Computed values

r2SCAN+U+rVV10 shifted to the HSE06 gap gives monoclinic RbMnBr<sub>4</sub> in C2/c a computed onset above band gap of 0.30 eV, an onset of direct absorption at 10 per μm of 1.09 eV, a direct absorption at 589 nm of 20 per μm and an efficiency of an ideal solar cell 0.5 μm thick by direct absorption of 19.1 %.
r2SCAN+U shifted to the HSE06 gap gives monoclinic KCo(SO<sub>4</sub>)<sub>2</sub> in C2/m a computed onset above band gap of 0.10 eV, an onset of direct absorption at 10 per μm of 2.71 eV, a direct absorption at 589 nm of 0.00 per μm and an efficiency of an ideal solar cell 0.5 μm thick by direct absorption of 11.1 %.
r2SCAN shifted to the HSE06 gap gives tetragonal Be<sub>5</sub>Te<sub>3</sub>Se<sub>2</sub> in I-4m2 a computed onset above band gap of 1.28 eV, an onset of direct absorption at 10 per μm of 4.72 eV, a direct absorption at 589 nm of 0.00 per μm and an efficiency of an ideal solar cell 0.5 μm thick by direct absorption of 0.9 %.
r2SCAN+U+rVV10 shifted to the HSE06 gap gives monoclinic AgMn<sub>5</sub>Br<sub>12</sub> in C2/m a computed onset above band gap of 0.06 eV, an onset of direct absorption at 10 per μm of 0.92 eV, a direct absorption at 589 nm of 4.4 per μm and an efficiency of an ideal solar cell 0.5 μm thick by direct absorption of 22.7 %.